DFT results

| formula | space group | theory | remark | mixing energy relative to BaMgGa4 and BaMgIn4 in the P6/mmm structure [meV/atom] |
|---|---|---|---|---|
| BaMgIn2Ga2 | P-3m1 | DFT (r2SCAN) | doubtful | 24.50 |